Formula	Symmetry	System	Theory	Remark	Result
the gas-phase reaction HfCp2(OiPr)2 → HfCp2(OH)(OiPr) + propene	-	-	ωB97M-V//PBE0-D3(BJ)	not checked against measurements	molar enthalpy of reaction, Δ_rH_m, at 298 K 72.0 kJ/mol; Gibbs free energy of reaction at 298 K and 1 bar 14 kJ/mol; Gibbs free energy of reaction at 500 K and 1 bar -27 kJ/mol; Gibbs free energy of reaction at 700 K and 1 bar -70 kJ/mol
gas-phase dissociative electron attachment e⁻ + InH(OMe)2 → InH(OMe) + OCH3⁻	-	-	r2SCAN-D4//ωB97X-D3(BJ)	not checked against measurements	reaction threshold energy from thermochemistry at 0 K 1.46 eV
an adatom of Al on free-standing monolayer 1T-PtS2	-	-	HSE06 hybrid DFT	the same atoms are lower as another defect; a hybrid suits the metal reservoir poorly; not checked against measurements	formation energy for charge state q = 0, with μ_Al from face-centered cubic Al 1.20 eV
Ag at the Cu(111)/TaN(0001) coincidence interface with Ta-terminated WC-type TaN	-	solute at an Cu site, 1.1 Å from the interface plane, 0.66 nm² of interface per solute atom, matching 4:3 surface unit cells, rotated 30°, TaN at -0.6% and -0.6% strain	r2SCAN meta-GGA	not checked against measurements; an idealized interface, with no sites tried inside the TaN	segregation energy relative to a substitutional site in bulk Cu (negative = favorable segregation) 0.25 eV
polar orthorhombic (Pca21) Hf0.5Zr0.5O2 with Er on 18.8% of the cation sites and compensating vacancies on 4.69% of the O sites	-	stress-free, one quasi-random Hf13Zr13Er6O61 cell	DFT (PBEsol)	a more distorted form of the stress-free polar phase is lower	mean static dielectric constant at fixed strain 26.6; static k value along the long a-axis at fixed strain 22.1; εb at fixed strain (static) 25.5; static dielectric constant along the polar c axis at fixed strain 32.1
normal-density amorphous SiO2 generated by bond switching	-	reaction Si-O + HF → Si-F + H-O of one molecule with one Si-O bond, at one 1.64 Å bond picked for a low product, with the attacked Si bonded to 4 O, and the leaving O to 2 Si at an angle of 143° to the bond, in the product	r2SCAN+rVV10	the glass is a bond-switching model	Si(attacked)–O(leaving) distance 3.42 Å; Si(attacked)–F(molecule) distance 1.61 Å; separation between the incoming molecule's F and the transferred H 1.80 Å; O(leaving)–H(transferred) distance 0.97 Å
amorphous In-Zn oxide (In:Zn = 1:1)	-	O atom (neighbours In at 2.15 Å (which has 5 O), In at 2.21 Å (6 O), In at 2.26 Å (6 O), In at 2.45 Å (5 O)), defect-free, quenched sample 2, 1 eV broadening, energy scale calibrated to ZnO's measured peak	LAK with a full core hole on r2SCAN geometries	not checked against measurements; a learned potential made the glass	O K-edge XANES peak height (absolute cross section, peak 1 of 3) 0.96 Mb; O K-edge XAS intensity at the top of peak 2 of 3 (as a cross section) 0.91 Mb; O K-edge XANES peak cross-section (peak 3 of 3) 0.35 Mb
surface reaction CH3NC(CH2)NCH2(a) → CH3NCCH2(a) + CH2N(a) on Si-terminated MnP-structured RhSi(011) (axes b < a < c)	-	-	harmonic transition-state theory on r2SCAN+rVV10//rev-vdW-DF2	the same calculation in rev-vdW-DF2 missed its lab check on barriers	log₁₀ of the forward rate constant kf (s⁻¹) at 200 °C 4.7; log₁₀ of the forward rate constant kf (s⁻¹) at 300 °C 6.4; log₁₀ of the forward rate constant kf (s⁻¹) at 400 °C 7.6; common logarithm of the rate constant of the back reaction in s⁻¹ per site, at 300 °C and unit coverages 4.3
hafnium(IV) silicate	I41/amd	C_{i}	r2SCAN meta-GGA	the spin is unsure; a lower state may be missing	unpaired electron count at charge +4 0.0; unpaired electron count at charge +2 0.0; unpaired electron count at charge 0 0.0; unpaired electron count at charge -1 1; unpaired electron count at charge -2 0.0; C site-projected magnetic moment inside the PAW augmentation sphere, defect charge -1 0.31 Bohr magnetons
amorphous multicomponent oxide with In, Ga and Zn cations in a mole ratio of 2:1:3	-	O atom (bonded to 2 Ga and 1 Zn; 3.14 Å from the defect) at interstitial H (charge +1; as a hydroxyl; nearest metals Zn at 2.3 Å, In at 2.3 Å, Zn at 2.4 Å, Ga at 2.7 Å and Zn at 3.0 Å)	r2SCAN meta-GGA	such values missed their lab check; a learned potential made the glass	¹⁷O quadrupole coupling constant (C_Q) 4.54 MHz; quadrupolar asymmetry parameter ηQ 0.28
the gas-phase dissociation Et2S → CH3CH2S + C2H5	-	parent molecule: diethyl sulfide	PBE0-D3(BJ)//ωB97X-D3(BJ)	not checked against measurements	bond strength (BDE, 0 K) 2.95 eV
NCHCHN(a) → CHCHN(a) + N(a) on NiAl(110)-Al/Ni	-	-	RPBE//rev-vdW-DF2	not checked against measurements	reaction energy with each species adsorbed separately 0.69 eV
bixbyite In2O3	Ia-3	N on O's site	r2SCAN with HSE06 band edges	such peaks were too low in GaN; this method missed its lab check on levels	peak photon energy emitted if hole capture by the -1 charge state is radiative 1.28 eV
BaZrO3 (perovskite, 8 f.u. cell, 4 Ca in place of Ba)	-	single SQS, zero stress, space group Pm, pseudocubic axes a ≤ b ≤ c	r2SCAN+rVV10	not checked against measurements	lattice parameter along the a axis 4.105 Å; unit-cell dimension b 4.107 Å; c 4.114 Å; cell volume per formula unit 69.36 Å3
clean Si(001)-(2×1) surface, εxx = εyy = +3.0%	-	reaction SiH3CH3(g) → SiH2CH3* + H* (dissociative adsorption) at the two atoms of one dimer (bare Si and bare Si), slab model with a 2.51 nm² lateral cell	RPBE//r2SCAN+rVV10	not checked against measurements	reactant adsorption energy (negative if bound) 0.04 eV; ΔE_rxn from the separated reactants to the product -1.73 eV
O_i defect in amorphous In-Ga-Zn oxide, cation ratio In:Ga:Zn = 1:1:2	-	where the defect of charge 0 is a peroxide species, first O coordinated to Ga at 1.89 and 1.97 Å, second to Zn at 2.10 Å and In at 2.14 Å	DD-PBE0	a learned potential made the glass; not checked against measurements, and a related check on crystals missed; a single hole may be bound too weakly; one site in one model; includes a lasting rearrangement of the glass	effective U of the defect -0.67 eV
slab model of the monoclinic Hf0.5Zr0.5O2 (010) surface (P21/c, free-standing, 4 cation layers)	-	Hf/Zr/Hf/Zr plane sequence, bare faces	r2SCAN+rVV10	not checked against measurements; the film left that phase as it relaxed, and what it became depends on the search	mean bond length in cation plane 1 from each surface, averaged over both sides 2.082 Å; mean bond length in cation plane 2 from each surface, averaged over both sides 2.136 Å
lutetium monosilicide	Cmcm	Lu_{i}	PBEsol + transition-state theory with r2SCAN vibrations	the same calculation in r2SCAN missed its lab check on diffusion in compounds; its lowest form is Lu on Si's site plus Si interstitial	log10 of the defect diffusion coefficient along the c axis in cm²/s at 300 °C -12.7
H2PO4⁻-promoted Si–O bond hydrolysis of the SiO2 cluster model Si(OSiH3)2(OH)-OSiH3 in water	-	3 added explicit waters, c(etchant) = 1 mol/L, along the associative path	ωB97M-V/C-PCM//B3LYP-D4	this method missed its lab check	overall free-energy barrier ΔG‡ (25 °C, largest climb from the reactants or any earlier minimum) 54.8 kJ/mol; log10 of the pseudo-first-order Eyring rate constant per bond in s⁻¹ at 25 °C and 1 mol/L etchant 3.2
non-crystalline Al2O3	-	reaction Al-O + NH3 → Al-NH2 + H-O of one molecule with one Al-O bond, a single typical 1.77 Å bond between the attacked Al (bound to 4 O) and the leaving O (bound to 3 Al, angles to the bond 115° and 118°)	r2SCAN+rVV10	this method missed its lab check on reaction energies; a learned potential made the glass; other bonds change too; the search is unsure in glasses with a metal; the attacked bond doesn't fully break	reaction energy relative to the gas-phase molecule and the pristine glass (negative = exothermic) 2.01 eV
amorphous multicomponent oxide with In, Ga and Zn cations in a mole ratio of 5:1:3	-	O atom (neighbours Zn at 1.98 Å (which has 5 O), Zn at 2.06 Å (4 O), In at 2.13 Å (5 O), In at 2.17 Å (6 O)), melt-quench model no. 1, without defects	r2SCAN meta-GGA	not checked against measurements; a learned potential made the glass	O 1s BE shift (initial state only) vs. mean O BE of the defect-free film 0.39 eV
monoclinic Nb6C5	-	-	optB88-vdW//rev-vdW-DF2	not checked against measurements	enthalpy of formation -0.66 eV/atom
gaseous RuClBr3	-	name: tribromochlororuthenium	ωB97M-V//ωB97X-D3(BJ)	not checked against measurements; a ground state's spin is unsure	EA_ad 4.10 eV; VDE of the anion 4.77 eV
gas-phase electron-impact dissociative ionization SiF3(O2CH) + e⁻ → F⁺ + SiF2(O2CH) + 2e⁻	-	-	CCSD(T)//ωB97X-D3(BJ)	not checked against measurements	reaction threshold energy from thermochemistry at 0 K 24.18 eV
second transition state in the aqueous cleavage of the Si-F bond of Si(SiH3)3-F (a cluster model of silicon after a halogen's etch) by water (helped by HF)	-	3 further explicit waters, etchant at 1 mol/L, associative path; at this point: Si-F breaks and H transfer	B3LYP-D4/C-PCM	-	distance between the central Si and the leaving F 2.173 Å; magnitude of the unstable-mode frequency 385 cm-1
HCHO/Mo(321)	-	-	rev-vdW-DF2	this method missed its lab check on binding energies	harmonic Gibbs free energy of adsorption at 10 Pa and 200 °C -1.25 eV; harmonic Gibbs free energy of adsorption at 10 Pa and 300 °C -0.99 eV; harmonic Gibbs free energy of adsorption at 10 Pa and 400 °C -0.73 eV
unimolecular gas-phase decomposition of PtCl(CO) to PtCl + CO	-	-	B2GP-PLYP-D3(BJ)//ωB97X-D3(BJ)	not checked against measurements	bond strength (BDE, 0 K) 2.77 eV
Zn/Hf co-substituted wurtzite GaN with cation-site fractions of 16.7% Zn and 16.7% Hf	-	(0001) film, εxx = εyy = -2%, single SQS cell (Ga32Zn8Hf8N48), single ferroelectric domain	DFT (PBEsol)	not checked against measurements	piezoelectric tensor component e33 0.91 C/m²; piezoelectric tensor component e31 -0.63 C/m²; piezoelectric tensor component e15 -0.38 C/m²; e31,f piezoelectric coefficient of a substrate-clamped film -0.98 C/m²
clean Cu(111) vs. methylated amorphous SiO2 as a proxy for SiOCH, with Si-CH3 and OH densities of 2.8 and 1.4 nm⁻²	-	initial uptake of RuO4 after the inhibitor methanethiol (100 Pa; a layer with a one-molecule gap in each cell wherever it stays), precursor pressure at the surface 10 Pa	transition-state theory on rev-vdW-DF2//r2SCAN+rVV10 (no better than guessing on published processes)	this method missed its lab check on sticking probabilities; first steps on ideal surfaces, not a film's selectivity; one patch of a glass that a learned potential made; the slab may have a lower form; this approach missed its lab check on selectivity	log10 of the relative uptake rate on Cu(111) versus SiOCH at 150 °C 13.8
gaseous MoCp(CO)2(NO)⁻	-	doublet, anion of: dicarbonyl(cyclopentadienyl)(nitrosyl)molybdenum	ωB97X-D3(BJ)	-	ZPE 2.933 eV
amorphous Ga2O3	-	O atom (neighbours Ga at 1.87 Å (which has 4 O), Ga at 1.92 Å (5 O), Ga at 2.00 Å (6 O); 2.67 Å from the defect) at an O vacancy (charge +1; the missing O was bonded to 3 Ga; nearest metals Ga at 1.7 Å, Ga at 1.8 Å, Ga at 2.1 Å, Ga at 3.1 Å and Ga at 3.1 Å)	LAK on r2SCAN geometries	not checked against measurements; a learned potential made the glass; this form is never the stable one in HSE06	¹⁷O isotropic hyperfine coupling constant -68.3 MHz; principal value of A(¹⁷O) with the smallest magnitude -58.8 MHz; principal ¹⁷O hyperfine coupling constant of intermediate magnitude -59.3 MHz; principal ¹⁷O HFCC (largest in magnitude) -86.9 MHz
zinc-blende Si0.5Ge0.5	-	nearest-neighbor V_{Ge}–B_{Si} pair, alloy with ordered site occupancy, spin-only moment 0 μ_B at charge state -1, 1 μ_B at charge state -2	HSE06 hybrid DFT	the same atoms are lower as another defect; the spin is unsure; the pair isn't bound at some charges; other motions may carry the capture; the carrier changes its orbital on the way; such barriers missed their lab check, and real ones can be far lower	ΔEb for h⁺ capture (Marcus), initial charge state -2 0.87 eV